* Σ67 (972)[-111] symmetric tilt grain boundary in fcc Ir: PBEsol + Landauer transport (remark: the same calculation in r2SCAN missed its lab check) RA 0.475 fΩ m², average probability of electron reflection 49.1 %, area-normalized Landauer conductance 1.033 ×10¹⁵ S/m²
* Σ65 (11 3 0)[001] symmetric tilt grain boundary in bcc Ta: r²SCAN + Landauer transport (remark: this method missed its lab check) RA 0.632 fΩ m², average probability of electron reflection 52.8 %, area-normalized Landauer conductance 0.8350 ×10¹⁵ S/m²
* (20$\bar{2}$1)[1$\bar{2}$10] STGB in hcp Zr: PBEsol + Landauer transport (remark: the same calculation in r2SCAN missed its lab check) RA 1.92 fΩ m², average probability of electron reflection 50.0 %, area-normalized Landauer conductance 0.2608 ×10¹⁵ S/m²
* the CsCl-type NiAl(110) / 15 atomic planes of Ta-terminated rock-salt TaN(111) / CsCl-type NiAl(110) junction, listed from the bottom up, matched at 8:11:8 surface cells, strained by up to 2.4%, each crystal's close-packed rows turned from the last one's by 8° then 8°: LAK + Landauer transport (remark: the same calculation in r2SCAN missed its lab check on sharp joins of pure metals; an idealized interface; a layer is distorted or partly rebuilt; a lower structure may exist) RA 3.44 fΩ m², average probability of electron reflection 78.0 %, area-normalized Landauer conductance 0.2266 ×10¹⁵ S/m²
* asymmetric 51.7° grain boundary (6 -8 5)/(2 0 -1) (Σ25) in CsCl-type NiAl: r²SCAN + Landauer transport (remark: this method missed its lab check on pure metals' clean boundaries; may depend on the cell's size; a form of nearly equal energy has another resistance; may not be converged) RA 0.669 fΩ m², ⟨R⟩ for electrons impinging from the (6 $\bar{8}$ 5) grain 42.5 %, ⟨R⟩ for electrons impinging from the (2 0 $\bar{1}$) grain 39.5 %, area-normalized Landauer conductance 0.6123 ×10¹⁵ S/m²
* the (42-61) twin boundary in WC-type MoP: LAK + Landauer transport (remark: the same calculation in r2SCAN missed its lab check on pure metals' clean boundaries) RA 3.05 fΩ m², average probability of electron reflection 64.3 %, area-normalized Landauer conductance 0.2107 ×10¹⁵ S/m²
* junction of two C11b MoSi$_{2}$(110) leads separated by 7 atomic planes of Ti-terminated NaCl-type TiN(111), bottom/middle/top, surface cell ratio 3:7:3, ε$_{max}$ = 0.8%, in-plane rotation of close-packed rows between adjacent crystals 19° (lower interface), 19° (upper interface): LAK + Landauer transport (remark: the same calculation in r2SCAN missed its lab check on sharp joins of pure metals; an idealized interface; sensitive to the cell, as the crystal has few channels) RA 12.8 fΩ m², average probability of electron reflection 57.0 %, area-normalized Landauer conductance 0.04450 ×10¹⁵ S/m²
* the Σ55 (9-52)[11-2] symmetric tilt grain boundary in bcc W: PBEsol + Landauer transport (remark: the same calculation in r2SCAN missed its lab check) RA 1.47 fΩ m², average probability of electron reflection 57.7 %, area-normalized Landauer conductance 0.3915 ×10¹⁵ S/m²